Computed values

O4TeZn [C2/c]; DFT-r2SCAN (remark: without LO-TO splitting); highest Γ-point phonon frequency 817 cm-1